DFT results

Q: What does r²SCAN+rVV10 give for TiO2 (anatase, 16 f.u.) with 1 of the Ti sites occupied by Ba and 1 of the O sites vacant (lowest in energy of the arrangements tried, cell shape and volume relaxed, space group P1, parent anatase cell axes with a ≤ b) (remark: this method missed its lab check; the anatase cell is partly reconstructed; functionals disagree on whether it's polar; the cell is polar, so this may be a frozen ferroelectric's response)?
A: The soft-mode share of the b-axis lattice permittivity is 0.33.